clean Ru(0001) surface, C atom (in C10H10ClHf; bonded to H, 2 C and Hf; one of 8 alike) of reacted HfCp2Cl2 (split into C10H10ClHf (on Ru) and Cl (on Ru)), coverage = 0.99/nm2 / r²SCAN on r²SCAN+rVV10 geometries (remark: other products may be lower; a charge-transfer final state, so the main line may lie higher) / Bader atomic charge q(C) in the core-hole final state, hole charge counted: -1.29 e / Bader electron gain ΔN of the adsorbate in response to core ionization (overestimates the transferred charge): 0.79
(2×1)-reconstructed Si(100) surface with each dimer atom capped by one Cl, C atom (bonded to 2 N, and to Si of the surface) of intact adsorbed 1,3-dimethylimidazol-2-ylidene, coverage = 0.85/nm2 / r²SCAN on r²SCAN+rVV10 geometries (remark: a bond of the surface opens) / ground-state Bader charge of C: 0.49 e
4H-SiC (P63mc), N on C's site next to P on C's site, 4H polytype, charge 0, on the C site with 4 Si at 1.89 Å and the C site with 4 Si at 1.88 to 1.90 Å / DFT (r2SCAN) / net Bader charge of one carbon atom located 5.6 Å from the centre of the defect: -2.74 e
Al2O3(0001) (α phase, clean surface), C atom (in C2H5Zn; bonded to 3 H and C) of reacted ZnEt2 (split into C2H5Zn (on O) and C2H5 (on Al)), coverage = 0.73/nm2 / r²SCAN on r²SCAN+rVV10 geometries (remark: other products may be lower) / ground-state Bader charge of C: -0.14 e / Bader atomic charge q(C) in the core-hole final state, hole charge counted: -1.16 e / Bader electron gain ΔN of the adsorbate in response to core ionization (overestimates the transferred charge): 0.15
hydroxylated monoclinic HfO2(-111), with 2.3 terminal OH and 2.3 bridging OH per nm², C atom (bonded to H, O and 2 C) of intact adsorbed iPrOH, coverage 0.76 per nm² / r²SCAN on r²SCAN+rVV10 geometries / ground-state Bader charge of C: 0.51 e / Bader atomic charge q(C) in the core-hole final state, hole charge counted: -0.60 e / Bader electron gain ΔN of the adsorbate in response to core ionization (overestimates the transferred charge): 0.13
(0001) face of beta-Si3N4 bearing 6.0 NH2 and 6.0 NH species per square nanometre, C atom (in a molecule with no bond to the surface; bonded to 3 H and C) of intact adsorbed acetic acid, coverage = 0.67/nm2 / r²SCAN on r²SCAN+rVV10 geometries / ground-state Bader charge of C: 0.01 e / Bader atomic charge q(C) in the core-hole final state, hole charge counted: -1.10 e / Bader electron gain ΔN of the adsorbate in response to core ionization (overestimates the transferred charge): 0.07
bare NiAl(110), C atom (bonded to 3 H and Si; one of 3 alike) of intact adsorbed SiMe3(OMe), coverage 1.08 per nm² / r²SCAN on r²SCAN+rVV10 geometries (remark: the hole is probably overscreened in this small cell) / Bader atomic charge q(C) in the core-hole final state, hole charge counted: -1.43 e / Bader electron gain ΔN of the adsorbate in response to core ionization (overestimates the transferred charge): 0.31
gaseous butane, C atom (bonded to 2 H and 2 C; one of 2 alike), isolated molecule / r²SCAN on r²SCAN+rVV10 geometries / ground-state Bader charge of C: 0.06 e / Bader atomic charge q(C) in the core-hole final state, hole charge counted: -1.10 e
clean Mo(110) surface, C atom (bonded to 3 H and N; 5.1 Å above the adsorbate-free surface's top heavy atom; one of 4 alike) of intact adsorbed Sn(NMe2)4, coverage = 0.89/nm2 / r²SCAN on r²SCAN+rVV10 geometries (remark: at best metastable, as a reacted form is lower) / ground-state Bader charge of C: 0.41 e
amorphous SiO2 with 4.1 OH per nm², C atom (in a molecule with no bond to the surface; bonded to 2 H and 2 C; 1.3 Å below the adsorbate-free surface's top heavy atom) of intact adsorbed BuSH, coverage 0.69 per nm² / r²SCAN on r²SCAN+rVV10 geometries (remark: one small patch, and a learned potential made the glass; the surface is metastable, as it has a lower form) / ground-state Bader charge of C: 0.04 e / Bader atomic charge q(C) in the core-hole final state, hole charge counted: -1.07 e / Bader electron gain ΔN of the adsorbate in response to core ionization (overestimates the transferred charge): 0.07
hydroxylated (-111) surface of monoclinic ZrO2 with 4.5 bridging OH groups per nm², C atom (in C6H17N2OZr; bonded to 3 H and C; one of 2 alike) of the adsorbed product of the step O-Zr(NEtMe)3* + H2O → O-Zr(NEtMe)2(OH)* + HNEtMe (earlier: Zr(NEtMe)4 binds at O-H and loses NEtMe as HNEtMe), coverage = 0.75/nm2 / r²SCAN on r²SCAN+rVV10 geometries (remark: the product may have lower forms) / ground-state Bader charge of C: 0.04 e / Bader atomic charge q(C) in the core-hole final state, hole charge counted: -1.10 e / Bader electron gain ΔN of the adsorbate in response to core ionization (overestimates the transferred charge): 0.11 / range of initial-state C 1s core-level shifts among like atoms (max − min): 0.11 eV
gaseous bis(tert-butylimido)bis(dimethylamido)tungsten (W(NtBu)2(NMe2)2), C atom (bonded to 3 H and N; one of 4 alike), isolated molecule / r²SCAN on r²SCAN+rVV10 geometries / ground-state Bader charge of C: 0.39 e / Bader atomic charge q(C) in the core-hole final state, hole charge counted: -0.76 e
clean Cu(111) surface, C atom (bonded to 3 H and N) of intact adsorbed MeNHNH2, coverage = 1.14/nm2 / r²SCAN on r²SCAN+rVV10 geometries / ground-state Bader charge of C: 0.31 e
clean Ir(111) surface, C atom (in C2H5; bonded to 2 H and C, and to Ir of the surface; one of 2 alike) of the adsorbed product of the step ZnEt* → Zn* + Et* (earlier: ZnEt2 dissociates at its bond to Et), coverage = 0.98/nm2 / r²SCAN on r²SCAN+rVV10 geometries (remark: the product may have lower forms) / ground-state Bader charge of C: -0.13 e / Bader atomic charge q(C) in the core-hole final state, hole charge counted: -1.06 e / Bader electron gain ΔN of the adsorbate in response to core ionization (overestimates the transferred charge): 0.79 / range of initial-state C 1s core-level shifts among like atoms (max − min): 0.13 eV
excess carbon atom in a-TaN, in one cell, at the most stable site, with nearby atoms Ta 2.15, Ta 2.17, Ta 2.18, Ta 2.20, Ta 2.22, Ta 2.35 Å away / DFT (r2SCAN) (remark: a learned potential made the glass) / Bader charge on C: -1.86 e / estimated partial volume per C atom: 6.2 Å3 / Δr_max over all host atoms (found for N): 0.26 Å
clean RuAl(110) surface, C atom (in CH3; bonded to 3 H, and to 2 Ru of the surface) of reacted SiMe3Cl (split into C2H6Si (on Ru), CH3 (on Ru) and Cl (on Al and Ru)), coverage = 1.00/nm2 / r²SCAN on r²SCAN+rVV10 geometries (remark: other products may be lower) / ground-state Bader charge of C: -0.31 e / Bader atomic charge q(C) in the core-hole final state, hole charge counted: -1.09 e / Bader electron gain ΔN of the adsorbate in response to core ionization (overestimates the transferred charge): 0.73